surface reaction cyclo[CH2CH2CH2CHCH]* → cyclo[CH2CH2CHCHCH]* + H* on a C54-TiSi2(111) surface terminated by Si; rev-vdW-DF2 (remark: this method missed its lab check); activation energy from the adsorbed reactant 1.01 eV; saddle-point energy with respect to the gaseous reactant 0.23 eV
reaction Mo(C6H6)2* → Mo(cyclo[CCHCHCHCHCH])(C6H6)* + H* on Mo(110) precovered with 11.4 H per nm², in-plane cell area 1.75 nm²; RPBE//rev-vdW-DF2 (remark: the barrier may be too high, as the path starts above the reactants' lowest state; the reactant is unbound in this method, so this means little); activation energy from the adsorbed reactant 0.52 eV